{"formula": "gaseous Nb(O)H⁺", "case": "doublet, cation of: hydridooxoniobium", "xc": "ωB97X-D3(BJ)", "Hirshfeld charge on the Nb atom [e]": 1.33, "Hirshfeld charge on the O atom [e]": -0.23, "Hirshfeld charge on the H atom [e]": -0.09, "Hirshfeld spin population on the Nb atom": 1.03, "Hirshfeld spin population on the O atom": -0.04, "Hirshfeld spin population on the H atom": 0.02}
{"formula": "TiO₂ rutile with mixed substitutional and interstitial Mg doping (1 Ti-site Mg and 1 Mg_i per 8 f.u.)", "case": "lowest-energy config. found, stress σ = 0, s.g. P1", "xc": "DFT (PBEsol)", "remark": "not checked against measurements", "lowest zone-center optical phonon (25-atom cell, no LO-TO splitting) [cm-1]": 102, "highest zone-center optical phonon (25-atom cell, no LO-TO splitting) [cm-1]": 833}
{"formula": "MoCl on I-precovered Mo(110) (6.2 I/nm²)", "case": "1.12 nm² surface supercell", "xc": "rev-vdW-DF2", "net Bader charge on the adsorbate [e]": -0.06, "work function change on adsorption [eV]": 0.38, "highest harmonic wavenumber of the adsorbate [cm-1]": 333}
{"formula": "gold cluster (n = 6) on a bare TaC(100) substrate", "case": "without surface reaction", "xc": "r2SCAN+rVV10", "remark": "this method missed its lab check; a larger cell may hold a lower, longer shape", "energy of the heaped or upright form less the flat-lying form [eV]": 0.18}
{"formula": "InGaZnO₄", "sg": "No. 10", "case": "pair made of N incorporated on the O sublattice and N incorporated on the O sublattice (NO–NO), Ga and Zn ordered in rows, charge +3, spin 1/2, on the O site with 2 Ga and 2 Zn at a mean 1.99 Å and the O site with 1 Ga and 3 In at a mean 2.15 Å, about Cs symmetry, nucleus: In with 5 O at 2.09 to 2.19 Å, 2.96 Å from the atom with the most spin, mean of 2 alike", "xc": "r2SCAN on HSE06 geometries", "remark": "the isotropic part lacks core polarization", "isotropic ¹¹⁵In hyperfine coupling a [MHz]": 15.6, "axial ¹¹⁵In hyperfine coupling b (A∥ = a + 2b) [MHz]": 2.40}
{"formula": "bare Ru(0001) surface", "case": "tetrakis(dimethylamido)hafnium adsorbed on a full inhibitor layer of methanethiol (bound by MeSH → CH3S* + ½ H2; 6.3 per nm²), less one molecule per cell,, 1.57 nm² surface unit cell", "xc": "r2SCAN+rVV10", "remark": "not checked against measurements; the inhibitors move aside, over an unknown barrier", "molecular adsorption energy (negative if bound) [eV]": -0.77}
{"formula": "gas-phase ion-pair formation e⁻ + HfCl(OMe) → HfCl⁺ + OCH3⁻ + e⁻", "xc": "ωB97M-V//ωB97X-D3(BJ)", "remark": "not checked against measurements; the spin-orbit correction may lower a closed shell slightly too much; spin-contaminated", "thermochemical threshold energy at 0 K [eV]": 10.84}
{"formula": "the gas-phase dissociative ionization e⁻ + SiCl2(NHtBu) → SiCl(NHtBu) + Cl⁺ + 2 e⁻", "xc": "r2SCAN-D4//ωB97X-D3(BJ)", "remark": "not checked against measurements", "thermochemical threshold energy at 0 K [eV]": 16.00}
{"formula": "gaseous FeS2", "case": "name: iron disulfide", "xc": "CCSD(T)//ωB97X-D3(BJ)", "remark": "not checked against measurements", "anion vertical detachment energy [eV]": 3.74}
{"formula": "In-Ga-Zn oxide (amorphous, 1:2:1 metal atomic ratio)", "case": "H atom (neighbours Ga at 1.57 Å (which has 4 O); nearest O at 2.29 and 2.64 Å) at an O vacancy holding one H (charge 0; as H on metal; the missing O was bonded to 1 In and 2 Ga; nearest metals In at 1.7 Å, Ga at 1.8 Å, In at 2.7 Å, Ga at 2.8 Å and Ga at 3.3 Å)", "xc": "HSE06 on r2SCAN geometries", "remark": "a learned potential made the glass; it may ionize in a larger cell; this form is never the stable one in HSE06", "net s spin on the atom (in its PAW sphere) [electrons]": 0.004}
{"formula": "an isolated pair of neutral Sc and Ru atoms", "case": "lowest electronic state found, classical scattering by the repulsive part of the potential, by centre-of-mass energy", "xc": "scalar-relativistic MP2", "remark": "not checked against measurements; less sure, as one determinant describes the pair poorly; far from CCSD(T), as second order isn't enough", "momentum-transfer cross section (at 100 eV) [Å²]": 3.60, "momentum-transfer cross section (at 300 eV) [Å²]": 2.36, "momentum-transfer cross section (at 1000 eV) [Å²]": 1.33, "momentum-transfer cross section (at 3000 eV) [Å²]": 0.671}
{"formula": "reaction 3 MoCl4(g) + 1/2 Si2Cl6(g) + 15/2 H2(g) → Mo3Si(s) + 15 HCl(g)", "xc": "CCSD(T) with measured sublimation enthalpies and rev-vdW-DF2's formation energy of the solid", "reaction enthalpy at 298 K [eV]": -1.13}
{"formula": "Rh₂Si", "sg": "No. 62", "xc": "hybrid DFT (HSE06)", "remark": "not checked against measurements; this method has a lower state, which isn't used", "ballistic conductance per area (across the (001) plane) [×10¹⁵ S/m²]": 0.512, "ballistic conductance per area (across the (100) plane) [×10¹⁵ S/m²]": 0.430, "ballistic conductance per area (across the (010) plane) [×10¹⁵ S/m²]": 0.430, "ballistic conductance per area (across the (110) plane) [×10¹⁵ S/m²]": 0.437, "ballistic conductance per area (across the (101) plane) [×10¹⁵ S/m²]": 0.467, "ballistic conductance per area (across the (011) plane) [×10¹⁵ S/m²]": 0.465}
{"formula": "the gas-phase dissociation iPrOH → OiPr + H", "case": "parent molecule: isopropanol", "xc": "r2SCAN-D4//ωB97X-D3(BJ)", "remark": "not checked against measurements", "bond dissociation energy at 0 K [eV]": 4.22}
{"formula": "initially bare Cu(100), after adsorbing 1.0 Br per nm²", "case": "1.01 nm² cell", "xc": "r2SCAN+rVV10", "remark": "this method missed its lab check on level shifts", "work function [eV]": 4.64, "change in work function from the unmodified surface [eV]": 0.05}
{"formula": "4H-SiC", "sg": "No. 186", "case": "pair made of a vacant C site and P incorporated on the C sublattice (VC–PC), ground-state structure at each charge state q", "xc": "DD-r2SCAN", "remark": "its two charges lie on unlike sites or axes; not checked against measurements", "transition level above valence band (+2/+1) [eV]": 1.20, "pressure coefficient of the transition level's height above the valence band (+2/+1) [meV/GPa]": -5, "pressure coefficient of the transition level's depth below the conduction band (+2/+1) [meV/GPa]": 8}
{"formula": "the gas-phase dissociation BBr3(NCMe)⁺ → BBr2(NCMe)⁺ + Br", "case": "NCMe: acetonitrile", "xc": "ωB97M-V//ωB97X-D3(BJ)", "remark": "not checked against measurements", "dissociation energy at 0 K [eV]": 0.41}
{"formula": "dissociative electron attachment to gas-phase CoBr(CO) yielding Co(CO)⁻ + Br", "xc": "ωB97M-V//ωB97X-D3(BJ)", "remark": "not checked against measurements; unsure, as CCSD(T) disagrees; spin-contaminated", "thermochemical threshold energy at 0 K [eV]": 3.48}
{"formula": "amorphous HfO2 with 6.7 OH per nm²", "case": "tetrakis(dimethylamido)hafnium adsorbed on a full inhibitor layer of (diethylamino)trimethylsilane (bound by SiMe3(NEt2) + H* → SiC3H9* + C4H11N; 2.5 per nm²), 1.19 nm² cell", "xc": "r2SCAN+rVV10", "remark": "not checked against measurements; one patch of a glass that a learned potential made", "molecular adsorption energy (negative if bound) [eV]": -0.88}
{"formula": "free-standing (001) slab of polar orthorhombic (Pca21) Hf₀.₅Zr₀.₅O₂ with 6 cation layers", "case": "polar axis c, Hf and Zr in alternate planes, with 1 × (O²⁻ added on the positive face and O²⁻ taken off on the negative face) per 26 Å² cell, faces named by its polarization as cut", "xc": "r2SCAN+rVV10", "remark": "not checked against measurements; the film left that phase as it relaxed, and what it became depends on the search", "effective coordination number in cation layer 1 (counted from the polarization's positive face)": 4.9, "effective coordination number in cation layer 2 (counted from the polarization's positive face)": 6.4, "effective coordination number in cation layer 3 (counted from the polarization's positive face)": 6.6, "effective coordination number in cation layer 4 (counted from the polarization's positive face)": 6.6, "effective coordination number in cation layer 5 (counted from the polarization's positive face)": 6.4, "effective coordination number in cation layer 6 (counted from the polarization's positive face)": 4.9}
{"formula": "pristine RuAl(110)", "case": "F atom (bonded to Al of the surface) of reacted XeF2 (split into Xe (on Ru), F (on Al) and F (on Al and Ru)), at a coverage of 1.00/nm²", "xc": "r2SCAN ΔSCF on r2SCAN+rVV10 geometries", "remark": "not checked against measurements; other products may be lower", "core-level F 1s binding-energy shift (relative to F bonded to Xe in gaseous XeF2, after adding the adsorbate-free surface's work function) [eV]": -2.51, "initial-state part of the F 1s shift (relative to F bonded to Xe in gaseous XeF2, after adding the adsorbate-free surface's work function) [eV]": 0.05, "final-state (screening) part of the F 1s shift (relative to F bonded to Xe in gaseous XeF2, after adding the adsorbate-free surface's work function) [eV]": -2.56}
{"formula": "methylated amorphous SiO2 (a model of SiOCH), with 2.8 Si-CH3 and 1.4 OH per nm², carrying the product of O-H* + RuCp2 → O-Ru(C5H5)* + CpH", "case": "reaction Ru(C5H5)* + H2 → RuH(C5H5)* + H* (with that H on an atom that held the fragment), 1.45 nm² surface unit cell", "xc": "rev-vdW-DF2//r2SCAN+rVV10", "remark": "not checked against measurements; one patch of a glass that a learned potential made; the slab may have a lower form", "activation barrier (from the adsorbed state) [eV]": 0.97, "transition-state energy (relative to the separated reactants) [eV]": 0.57, "reaction energy (from the separated reactants to the adsorbed products) [eV]": 0.50}
{"formula": "dissociation of adsorbed SiCl₂I into adsorbed SiClI and an adsorbed Cl atom on Si-terminated IrSi(011) (axes b < a < c)", "xc": "RPBE//rev-vdW-DF2", "remark": "not checked against measurements", "reaction energy (each species adsorbed separately) [eV]": -0.82}
{"formula": "wurtzite Zn₀.₆₇Mg₀.₃₃O:Ga with 12.5% cation-site substitution and 6.25% of cation sites vacant for charge compensation", "case": "stress-free, Zn₂₃Mg₁₆Ga₆O₄₈ SQS supercell, one configuration, monodomain", "xc": "r2SCAN+rVV10", "remark": "not checked against measurements", "elastic constant C11 [GPa]": 188, "elastic constant C12 [GPa]": 109, "elastic constant C13 [GPa]": 96, "elastic constant C33 [GPa]": 135, "elastic constant C44 [GPa]": 41}